* monoclinic zirconium(IV) oxide (P2_1/c), pair made of a lanthanum substitutional on zirconium and a vacant oxygen site (LaZr–VO), charge 0, spin 1/2, on the O site with 3 Zr at a mean 2.09 Å, about C1 symmetry, nucleus: Zr with 6 O at 2.07 to 2.17 Å, 3.6 Å from the atom with the most spin: HSE06 (remark: hardly checked against measurements for such a metal; the orbital term is left out, and may be large; the isotropic part lacks core polarization) ⁹¹Zr anisotropic hyperfine coupling constant b (A∥ = a + 2b) -12.9 MHz
* surface reaction CH3CH(CH3)OH_ads → CH3CH(CH3)O_ads + H_ads on Ru(0001) with 9.8 × 10¹⁴ cm⁻² of preadsorbed O, 1.02 nm² surface supercell: r2SCAN+rVV10//rev-vdW-DF2 (remark: the same calculation in rev-vdW-DF2 missed its lab check on clean surfaces' barriers; any barrier to entering the layer is left out) TS energy vs. gas-phase reactant -0.01 eV
* Zn4SeS3 (P-43m), cobalt substitutional on zinc (CoZn), alloy with ordered site occupancies: HSE06 dNN(Co–S) at q = 0 2.33 Å, Co dopant offset from the lattice site at q = 0 0.01 Å, dNN(Co–S) at q = -1 2.29 Å, Co dopant offset from the lattice site at q = -1 0.18 Å
* amorphous InGaZnO4 cooled from the melt at 3 K/ps, Ga atom (bonded to 4 O; 3.83 Å from the defect) at an O vacancy with one H 3.4 Å away (charge -1; as H on metal; the missing O was bonded to 2 Ga and 2 Zn; the metals nearest to the vacant site are Zn at 1.3 Å, Zn at 1.6 Å, Ga at 2.3 Å, In at 2.8 Å and Ga at 3.2 Å): r²SCAN (remark: such values missed their lab check; a learned potential made the glass; it may ionize in a larger cell; metals trap two of the electrons, and in HSE06 such forms are almost never as stable as charge +1; the sign means little, as η is near 1) C_Q(⁷¹Ga) 17.9 MHz, η (EFG) 0.94